gas-phase reaction AsMe2(OEt) → AsMe2 + OEt
functional: PBE0-D3(BJ)
remark: not checked against measurements
reaction enthalpy for bond cleavage at 298 K: 281.1 kJ mol⁻¹
reaction entropy at a temperature of 298 K and a pressure of 1 bar: 187 J/(mol K)

gas-phase reaction Ta(NtBu)H3 → Ta(NtBu)H2 + H
functional: ωB97M-V//PBE0-D3(BJ)
remark: not checked against measurements
reaction enthalpy for bond cleavage at 298 K: 336.2 kJ mol⁻¹
Gibbs free energy of reaction at 298 K and 1 bar: 299 kJ mol⁻¹
Gibbs free energy of reaction at 500 K and 1 bar: 272 kJ mol⁻¹
Gibbs free energy of reaction at 700 K and 1 bar: 245 kJ mol⁻¹

gas-phase reaction ZnMe(CF3) → Zn(CF3) + Me
functional: ωB97M-V//PBE0-D3(BJ)
remark: this method missed its lab check
reaction enthalpy for bond cleavage at 298 K: 313.5 kJ mol⁻¹
Gibbs free energy of reaction at 298 K and 1 bar: 269 kJ mol⁻¹
Gibbs free energy of reaction at 500 K and 1 bar: 237 kJ mol⁻¹
Gibbs free energy of reaction at 700 K and 1 bar: 205 kJ mol⁻¹

gas-phase reaction SiH3(OMe) → SiH3 + OMe
functional: CCSD(T)//PBE0-D3(BJ)
remark: not checked against measurements
reaction enthalpy for bond cleavage at 298 K: 461.5 kJ mol⁻¹